Calculated properties

With GGA-PBEsol, we obtain for a single Al adatom at a B step (with a triangular microfacet) of Hf(0001) an energy change on moving from the terrace to the foot of the step of -0.733 eV. With RPBE//rev-vdW-DF2, we obtain for the reaction MoHCp(CO)3* → MoH(CO)3* + (Cp)* on Mo(110) precovered with 1.7 (Cp) per nm² (1.75 nm² cell) (remark: only an estimate, as no saddle converged; the clean surface's value is doubtful) a coverage-induced shift of the transition-state energy from its clean-surface value, both relative to the gas phase of 0.88 eV. With RPBE//rev-vdW-DF2, we obtain for CH3CH(CH3)NCHCHNC(CH3)CH3 on the Al-terminated (10-11) surface of Ni2Al3 (remark: the same calculation in rev-vdW-DF2 missed its lab check) a formation energy E_f with respect to gaseous CH4, NH3 and H2 of 8.05 eV. With r2SCAN on HSE06 geometries, we obtain for a substitutional Be dopant in carbon (Fd-3m) (charge +1, spin 3/2, about Td symmetry, nucleus: C with 4 C at 1.53 to 1.55 Å, 3.9 Å from the atom with the most spin, mean of 12 alike) a Voronoi spin population of the atom of 0.037 electrons. Calculations on the gas-phase protolysis Hf(N(CH3)2)3Cp + HI → Hf(N(CH3)2)2CpI + HN(CH3)2 with ωB97X-D3(BJ) yield a bond length r(Hf–N) (reactant 1, reacting bond) of 2.05 Å, a Hf-N Mayer BO (reacting bond, reactant 1) of 1.04, a Hf Hirshfeld charge (first reactant) of 0.63 e, a r(H-I) for the reacting bond of reactant 2 of 1.61 Å and a second-reactant Mayer bond order for the H–I bond that undergoes reaction of 0.99. With HSE06 ΔSCF on HSE06+D3(BJ) geometries, we obtain for a Hf atom (bonded to 7 O at 2.01 to 2.39 Å; 2.9 Å from the defect's centre; 2.5 Å into the amorphous HfO2 from the interface) at interstitial H (charge +1; 0.5 Å into the amorphous HfO2 from the interface) in a stack of a-HfO2-coated WS2 monolayer (remark: atoms' shifts narrowly missed their lab check; one small model of the interface; the frozen core made Hf's shifts 21% too large in test molecules) a Hf 4f BE shift (reference: mean peak position inside the amorphous HfO2, defect absent) of 0.47 eV. With transition-state theory on r2SCAN+rVV10, we obtain for the reaction As-Se + H2 → As-H + H-Se of one molecule with one As-Se bond in amorphous phase of As2Se3 (at one 2.67 Å bond picked for a low transition state, with the attacked As bonded to 3 Se, and the leaving Se to 2 As at an angle of 108° to the bond) (remark: not checked against measurements; a learned potential made the glass; may be several orders of magnitude too high; no tunnelling or back reaction) a log10 rate coefficient (s⁻¹, molecule already at the bond, 25 °C) of -2.3 and a reaction rate per bond at 25 °C in equilibrium with a gas reservoir at 1 bar (log10 of the value in s⁻¹) of -13.9. With ωB97X-D3(BJ), we obtain for an intermediate in the gas-phase reaction WF6 + Si(NH2)(OSiH3)3 → W(NH2)F5 + SiF(OSiH3)3 (singlet, with both the old and the new bonds; second reactant: a molecular model of an amino group on oxide; surface modeled: silicon oxynitride) a silicon–fluorine distance for the bond that the reaction forms of 1.76 Å and a Mayer bond order (MBO) of the Si–F bond created during the reaction of 0.65. With r²SCAN, we obtain for Se substituting for O in m-zirconium(IV) oxide (on the O site with 3 Zr neighbours at a mean 2.09 Å, net spin 1 μB at charge +1 and 0 μB at charge 0) (remark: it has rearranged away from the named sites; one charge is never the lowest (negative U); the host also self-traps holes; such energies were too low in their lab check) a vertical emission energy for recombination of a valence band hole with the defect in charge state 0 of 0.46 eV and a vertical photoionization energy for hole emission from charge state +1 of 2.37 eV. Calculations on N on O's site near the interface of SiO2 on the polar faces of GaN (2.6 Å into the amorphous SiO2 from interface 2, the N face, (000-1), of GaN against SiO2, at a site bonded to 2 Si, Fermi level at the VBM of GaN, against N2 molecules and O2 molecules) with HISS (remark: one site in one model; not checked against measurements) yield a defect formation energy in charge state +1 of 3.70 eV, a defect formation energy in charge state 0 of 5.14 eV and a defect formation energy in charge state -1 of 7.78 eV. With PBEsol on HSE06 geometries, we obtain for In substituting for Hf adjacent to Lu substituting for Hf in m-hafnium(IV) oxide (charge -1, spin 1/2, about C1 symmetry, nucleus: O with 2 Hf at 2.01 to 2.13 Å and 1 In at 2.11 Å, 2.85 Å from the atom with the most spin) (remark: this charge is never the stable one) a ¹⁷O A_iso of -4.83 MHz, an electron–nuclear dipolar coupling constant T for ¹⁷O (A∥ = A_iso + 2T) of -9.27 MHz, a ¹⁷O NQCC of -1.93 MHz and a Voronoi spin population of the atom of 0.059 electrons. With rev-vdW-DF2, we obtain for the iridium (100) surface with adsorbed CH (1.19 nm² cell) (remark: the surface itself rearranges; a forced packing, past saturation) a φ (coverage 14.3 nm⁻²) of 3.67 eV and a q_Bader per adsorbate (average, 14.3 nm⁻²) of -0.32 e.